DFT results

DFT (PBE) gives hexagonal zinc(II) sulfide (10$\bar{1}$0) (10.0 Å thick film) an E$_{vac}$ − E$_{VBM}$ of 6.0 eV. In the lab, ZnS (phase not stated) shows an ionisation energy of 7.5 eV (photothreshold).

PBE+D3(BJ) gives the point defect $\mathrm{As_{Se}}$ in a sheet of germanium monoselenide (at an equibiaxial in-plane strain of -1%, 1 of every 16 replaced) (remark: doubtful) an E$_{vac}$ − E$_{VBM}$ of 4.8 eV.

DFT (PBEsol) gives trigonal Zn$_3$SSe$_2$ (11$\bar{2}$0) (P3m1) (8.0 Å thick film) an E$_{vac}$ − E$_{VBM}$ of 5.9 eV.

DFT (PBE) predicts that rhombohedral AlGaSb$_2$ (11$\bar{2}$0) (R3m) (8.8 Å thick film) has an E$_{vac}$ − E$_{VBM}$ of 4.7 eV.

vdW-DF-C09 predicts that monoclinic zirconium titanate (001) (P2/c) (7.7 Å thick film) has an E$_{vac}$ − E$_{VBM}$ of 6.0 eV.

DFT (PBEsol) gives trigonal SnLi$_2$N$_2$ (10$\bar{1}$1) (P$\bar{3}$m1) (7.6 Å thick film) an E$_{vac}$ − E$_{VBM}$ of 3.9 eV.

HSE03 gives the (11-20) surface of B2NP (R3m) (5.8 Å film) an E$_{vac}$ − E$_{VBM}$ of 5.8 eV.

DFT (PBEsol) predicts that monoclinic gallia (100) (18.2 Å thick film) has an E$_{vac}$ − E$_{VBM}$ of 7.1 eV.